[HSE06 hybrid DFT] Cr-doped polar orthorhombic Hf0.5Zr0.5O2 (Pca2₁) with Cr on 6.25% of cation sites and charge-compensating vacancies on 1.56% of O sites, mechanically free, single Hf15Zr15Cr2O63 SQS, monodomain, long axis as 1, polarization as 3, sign of P taken from the fluorite reference (remark: not checked against measurements): piezoelectric tensor component d33 = -2.5 pm/V, piezoelectric tensor component d31 = -3.9 pm/V, piezoelectric tensor component d32 = -1.4 pm/V, piezoelectric tensor component d15 = -4.5 pm/V, piezoelectric tensor component d24 = 5.3 pm/V, substrate-clamped piezoelectric response d33,f along c = -3.90 pm/V
[DFT-LDA] Nd-doped polar orthorhombic Hf0.5Zr0.5O2 (Pca2₁) with Nd on 12.5% of cation sites and charge-compensating vacancies on 3.12% of O sites, mechanically free, single Hf14Zr14Nd4O62 SQS, monodomain, long axis as 1, polarization as 3, sign of P taken from the fluorite reference (remark: not checked against measurements): piezoelectric tensor component d33 = -2.8 pm/V, piezoelectric tensor component d31 = 2.0 pm/V, piezoelectric tensor component d32 = -2.9 pm/V, piezoelectric tensor component d15 = 3.8 pm/V, piezoelectric tensor component d24 = 12.5 pm/V, substrate-clamped piezoelectric response d33,f along c = -3.17 pm/V
[r2SCAN meta-GGA] wurtzite Al0.75Sc0.25N co-doped with Ca (8.33% of cation sites) and Zr (8.33% of cation sites), zero external stress, random alloy modelled by one Al28Sc12Zr4Ca4N48 SQS, no domain walls (remark: the same calculation in r2SCAN+rVV10 missed its lab check): piezoelectric tensor component d33 = 25.8 pm/V, piezoelectric tensor component d31 = -9.5 pm/V, piezoelectric tensor component d15 = -2.9 pm/V, substrate-clamped piezoelectric response d33,f along c = 13.20 pm/V
[DFT-LDA] beryllium-doped wurtzite Zn0.67Mg0.33O (16.7% of cation sites), zero external stress, random alloy modelled by one Zn24Mg16Be8O48 SQS, no domain walls (remark: the same calculation in r2SCAN+rVV10 missed its lab check): piezoelectric tensor component d33 = 13.0 pm/V, piezoelectric tensor component d31 = -6.1 pm/V, piezoelectric tensor component d15 = -9.2 pm/V, substrate-clamped piezoelectric response d33,f along c = 6.64 pm/V
[r2SCAN+rVV10] gadolinium-doped wurtzite AlN (33.3% of cation sites), zero external stress, random alloy modelled by one Al32Gd16N48 SQS, no domain walls (remark: this method missed its lab check): piezoelectric tensor component d33 = 14.3 pm/V, piezoelectric tensor component d31 = -6.7 pm/V, piezoelectric tensor component d15 = -6.9 pm/V, substrate-clamped piezoelectric response d33,f along c = 7.61 pm/V
[DFT (PBEsol)] indium-doped wurtzite GaN (41.7% of cation sites), zero external stress, random alloy modelled by one Ga28In20N48 SQS, no domain walls (remark: the same calculation in r2SCAN+rVV10 missed its lab check): piezoelectric tensor component d33 = 4.7 pm/V, piezoelectric tensor component d31 = -2.4 pm/V, piezoelectric tensor component d15 = -5.1 pm/V, substrate-clamped piezoelectric response d33,f along c = 3.16 pm/V
[r2SCAN+rVV10] beryllium-doped wurtzite ZnO (41.7% of cation sites), zero external stress, random alloy modelled by one Zn28Be20O48 SQS, no domain walls (remark: this method missed its lab check): piezoelectric tensor component d33 = 5.6 pm/V, piezoelectric tensor component d31 = -3.0 pm/V, piezoelectric tensor component d15 = -6.0 pm/V, substrate-clamped piezoelectric response d33,f along c = 3.06 pm/V
[DFT-LDA] wurtzite AlN doped with In (16.7% of all cation sites), with the dopants filling adjacent c-planes in sequence, no applied stress or strain, Al40In8N48 cell, mono-domain (remark: the same calculation in r2SCAN+rVV10 missed its lab check): piezoelectric tensor component d33 = 5.4 pm/V, piezoelectric tensor component d31 = -2.5 pm/V, piezoelectric tensor component d15 = -4.4 pm/V, substrate-clamped piezoelectric response d33,f along c = 3.88 pm/V
[r2SCAN+rVV10] La–Gd co-doped polar o-phase Hf0.5Zr0.5O2 (Pca2_1) with La on 3.12% and Gd on 3.12% of cation sites, compensated by vacancies on 1.56% of O sites, mechanically free, single Hf15Zr15LaGdO63 SQS, monodomain, long axis as 1, polarization as 3, sign of P taken from the fluorite reference (remark: not checked against measurements): piezoelectric tensor component d33 = -2.9 pm/V, piezoelectric tensor component d31 = -1.8 pm/V, piezoelectric tensor component d32 = -3.2 pm/V, piezoelectric tensor component d15 = -2.5 pm/V, piezoelectric tensor component d24 = 7.3 pm/V, substrate-clamped piezoelectric response d33,f along c = -4.49 pm/V
[r2SCAN meta-GGA] wurtzite AlN co-doped with In (4.17% of cation sites) and Y (4.17% of cation sites), zero external stress, random alloy modelled by one Al44In2Y2N48 SQS, no domain walls (remark: the same calculation in r2SCAN+rVV10 missed its lab check): piezoelectric tensor component d33 = 5.9 pm/V, piezoelectric tensor component d31 = -2.4 pm/V, piezoelectric tensor component d15 = -3.0 pm/V, substrate-clamped piezoelectric response d33,f along c = 4.33 pm/V
[r2SCAN+rVV10] wurtzite AlN with Zn on 12.5% of the cation sites and Zr on 12.5% of the cation sites, stress-free, one quasi-random Al36Zn6Zr6N48 cell, single domain (remark: this method missed its lab check): piezoelectric tensor component d33 = 11.8 pm/V, piezoelectric tensor component d31 = -4.5 pm/V, piezoelectric tensor component d15 = -3.0 pm/V, substrate-clamped piezoelectric response d33,f along c = 7.87 pm/V
[r2SCAN+rVV10] polar orthorhombic (Pca21) ZrO2 with La on 12.5% of the cation sites, Ce on 6.25% of the cation sites and compensating vacancies on 3.12% of the O sites, stress-free, one quasi-random Zr26La4Ce2O62 cell, single domain, axis 1 the long one and 3 along the polarization as counted from fluorite (remark: not checked against measurements; the polar phase is strongly distorted): piezoelectric tensor component d33 = -1.4 pm/V, piezoelectric tensor component d31 = 0.0 pm/V, piezoelectric tensor component d32 = -1.4 pm/V, piezoelectric tensor component d15 = 3.4 pm/V, piezoelectric tensor component d24 = 8.4 pm/V, substrate-clamped piezoelectric response d33,f along c = -1.90 pm/V